Calculated properties

compound	space group	method	K$_0$ [GPa]
K$_3$GaSe$_3$	P2$_1$/c	r2SCAN+rVV10	20
thiospinel CuIr2S4	Fd-3m	r2SCAN+rVV10	131
SrLaIn	P6$_3$/mmc	r²SCAN	35
Li$_3$Nb$_4$VO$_{12}$	P1	r²SCAN	135
double perovskite Sr$_2$CaMoO$_6$	-	r²SCAN	126
AlCr2O6	P321	r²SCAN	237
Y3Au4Zn2	Amm2	r²SCAN	99
Y$_3$Te$_2$	Pnma	r²SCAN	66
Dy3HfN4	Cmmm	r²SCAN	203
NbPt	Pmma	r²SCAN	241
YbNiSn	Pnma	r2SCAN+rVV10	87
SrSn3Sb4	Pnma	r2SCAN+rVV10	35
Pt2Cu	Pnma	r²SCAN	234
CaIrSn	Pnma	r²SCAN	98
SrMo$_4$O$_{12}$	Im-3m	r2SCAN+U	224
Ni$_6$Zn$_5$Ga	P2/m	r²SCAN	172
Sc$_2$Hf$_3$N$_4$	Immm	r²SCAN	215
ZrMoMn	Cmcm	r²SCAN	143
Mn4Fe3Al	Fmmm	r²SCAN	120
Sb3AsS6	Pmc21	r²SCAN	20
MoPd4	R-3m	r2SCAN+rVV10	213
BaGa$_2$Sb$_2$	Pnma	r2SCAN+rVV10	43
Li2HgSiO4	Pmn21	r²SCAN	89
MgFe$_{47}$Ge$_{16}$	I4/mmm	r²SCAN	157